DFT results

crystal; symmetry; theory; remark; energy of mixing from K3F2Br and K3F2Cl in the Immm structure [meV/atom]
K6F4BrCl; C2/m; HSE; doubtful: it includes the strain energy of another functional's geometry; 1.574